{"formula": "Ba1 Cd2 P2", "sg": "P3̄m1", "case": "(101̄1) slab, 6.9 Å film", "xc": "PBE+D4", "electron affinity (EA) [eV]": 2.51}
{"formula": "NaBiS2", "sg": "R-3m", "case": "(11-20) surface, 8.1 Å film", "xc": "revPBE+D3(BJ)", "electron affinity (EA) [eV]": 2.69}
{"formula": "ordered In₀.₅Ga₀.₅Te", "sg": "P6₃mc", "case": "nanosheet, 3 layers", "xc": "r2SCAN+D3(BJ)-ATM", "remark": "doubtful", "electron affinity (EA) [eV]": 3.96}
{"formula": "Ge3 S1 Se1 Te1", "sg": "Cm", "case": "(010) slab, 4.0 Å film", "xc": "LDA", "electron affinity (EA) [eV]": 4.04}
{"formula": "S4 Sn1 Ti1", "sg": "P2/m", "case": "nanosheet, 1 layer", "xc": "PBE+D3(BJ)", "electron affinity (EA) [eV]": 6.29}
{"formula": "orthorhombic SnF₂", "case": "(001) slab, 16.3 Å film", "xc": "HSEsol", "electron affinity (EA) [eV]": 2.07}
{"formula": "F2 Pb1", "sg": "P4₁2₁2", "case": "(001) slab, 10.0 Å film", "xc": "r2SCAN", "electron affinity (EA) [eV]": 2.19}
{"formula": "Ge1 P1", "case": "nanosheet", "xc": "PBE", "electron affinity (EA) [eV]": 4.11}
{"formula": "Si2N2O", "sg": "Cmc21", "case": "(010) surface, 8.2 Å film", "xc": "r2SCAN+D3(BJ)", "electron affinity (EA) [eV]": 3.20}
{"formula": "ordered Ge₀.₅Si₀.₅O₂", "sg": "C222₁", "case": "(110) slab, 15.2 Å film", "xc": "optB88-vdW", "electron affinity (EA) [eV]": 4.37}
{"formula": "wurtzite AlAs", "sg": "P63mc", "case": "(10-10) surface, 6.9 Å film", "lab value": "AlAs (F-43m): electron affinity = 3.5 eV (approximate value)", "xc": "HSE06", "electron affinity (EA) [eV]": 3.55}
{"formula": "Hf1 Pt1 S1 Se3", "sg": "Cm", "case": "nanosheet, 2 layers", "xc": "r2SCAN", "remark": "doubtful", "electron affinity (EA) [eV]": 4.90}
{"formula": "ordered Mg₀.₅Cd₀.₅S", "sg": "P3m1", "case": "(112̄0) slab, 10.2 Å film", "xc": "HSE06@PBE", "electron affinity (EA) [eV]": 3.57}
{"formula": "O6 Pb1 Sr1 Ti1 Zr1", "sg": "I4̄", "case": "(100) slab, 11.4 Å film", "xc": "PBE", "electron affinity (EA) [eV]": 3.28}
{"formula": "B1 N1 O2", "sg": "Pmm2", "case": "nanosheet, 1 layer", "xc": "PBE+D4", "remark": "doubtful", "electron affinity (EA) [eV]": 7.21}
{"formula": "Cd2 S1 Se2 Zn1", "sg": "Cm", "case": "(010) slab, 8.4 Å film", "xc": "HSE06@PBE", "electron affinity (EA) [eV]": 4.04}